DFT results

Q: What does DFT-r2SCAN give for cesium hexafluorostannate(IV) (Cs$_2$SnF$_6$) (P$\bar{3}$m1, #164)?
A: The in-plane (ab) electron effective mass is 0.67 m_0 and the electron effective mass along c is 0.69 m_0.

Q: What does r2SCAN+rVV10 give for C6H17AsN2O5 (P-1)?
A: The effective mass of electrons at an angle of 6° to the crystallographic c axis is 0.77 m_0, the m$_e$* (11° from [100]) is 0.92 m_0 and the m$_e$* at 8° from the (010) plane normal is 1.1 m_0.

Task: estimate the r2SCAN+U result for CrLaSbO$_6$ (Cc, #9).
Answer: m$_n$* at 31° to the bc-plane normal 6.8 m_0 and electron effective mass at 5° from [10$\bar{1}$] 40 m_0

Task: estimate the r2SCAN+U result for perovskite MnVO3 (Pnma).
Answer: m$_e$* along a 0.60 m_0 and electron effective mass along c 1.9 m_0